DFT results

single Co adatom on the Ag(100) surface by r2SCAN+rVV10 => distance to the nearest Ag atom (at the easiest hop's saddle) 2.49 Å, height above the clean surface's outermost atom (at the easiest hop's saddle) 1.91 Å, Bader charge (at the easiest hop's saddle) 0.17 e, magnitude of its Hirshfeld spin moment (at the easiest hop's saddle) 2.21 μB